DFT results

r²SCAN on r²SCAN+rVV10 geometries run on hydroxylated α-Al2O3(0001), with 15.3 bridging OH per nm², C atom (in C2H6AlO; bonded to 3 H and C) of the adsorbed product of the step O-AlEt2* + H2O → O-AlEt(OH)* + C2H6 (earlier: AlEt3 monomer binds at O-H and loses Et as C2H6), coverage 0.73 per nm² (remark: the product may have lower forms) finished: Bader atomic charge q(C) in the electronic ground state = 0.04 e, Bader charge on core-ionised C, counting the hole's positive charge = -1.08 e, increase in the adsorbate's Bader electron population with the core hole (an overestimate of the charge transfer) = 0.08
LAK on r²SCAN geometries run on a-InGaZnO4 at a low density of 5.53 g/cm³, O atom (bonded to 3 Ga; 2.42 Å from the defect) at an O vacancy holding two H (charge 0; as two H on metals; the missing O was bonded to 1 In, 1 Ga and 1 Zn; nearest metals Zn at 2.6 Å, In at 2.6 Å, Ga at 2.7 Å, Zn at 2.9 Å and Zn at 3.2 Å) (remark: such values missed their lab check; a learned potential made the glass; the sign means little, as η is near 1) finished: NQCC C_Q for ¹⁷O = 4.31 MHz